| Compound | Space group | System | Theory | Remark | Result |
|---|---|---|---|---|---|
| atomic Cl adsorbed on Ru(0001) precovered with 7.9 Cl per nm² | - | 1.02 nm² cell | rev-vdW-DF2 | this method missed its lab check on clean surfaces | ΔE_ads (negative for stable adsorption) -2.58 eV; ΔΔE_ads vs. clean surface (positive = weaker binding) 1.45 eV |
| (101) surface of α-cristobalite SiO2 with 4.9 Q³ silanols/nm² | - | band of the Hf-N stretch of N bonded to two C and Hf (mixed with the rock of CH3 bonded to N; one mode per cell) at the reacting site before the step O-Hf(C5H5)(NMe2)2* → O-HfH(C5H5)(NMe2)* + MeN=CH2 (earlier: HfCp(NMe2)3 binds at O-H and loses NMe2 as HNMe2), in-plane cell area of 1.6 nm² | rev-vdW-DF2 | not checked against measurements | IR intensity per cell with the field normal to the surface 0.2 km/mol |
| diamond cubic Si | Fd-3m | Mn on Si's site, neutral, 3 unpaired electrons | HSE06 (partly with r2SCAN force constants) + T-matrix and Boltzmann transport | the same calculation in r2SCAN missed its lab check; leaves out scattering by the defect's spin or reorientation; rough, as its electronic state depends on the k-points | κL at room temperature with 1 × 10¹⁷ defects/cm³ 170 W/(m K); lattice thermal conductivity at room temperature for a defect concentration of 1 × 10¹⁸ cm⁻³ 152 W/(m K); phononic thermal conductivity at room temperature with 1 × 10¹⁹ defects per cubic centimetre 106 W/(m K); phonon thermal conductivity at room temperature and a defect density of 1 × 10²⁰ cm⁻³ 45.2 W/(m K) |
| amorphous Ga-Zn oxide (Ga:Zn = 1:5) | - | O atom (bonded to 1 Ga and 3 Zn; 3.29 Å from the defect) at interstitial H (charge -1; as a hydroxyl; nearest metals Zn at 2.4 Å, Zn at 2.4 Å, Zn at 2.4 Å, Ga at 2.9 Å and Zn at 2.9 Å) | DFT-r2SCAN | not checked against measurements; a learned potential made the glass; metals trap two of the electrons, and in HSE06 such forms are almost never as stable as charge +1; without the cell's charged background, about 0.2 eV higher per unit of positive charge; with the core hole its sign may differ | initial-state O 1s binding energy relative to the average for oxygen in the defect-free film 0.29 eV; initial-state O 1s core-level shift (CLS) from the same atom's binding energy in the pristine structure 0.05 eV |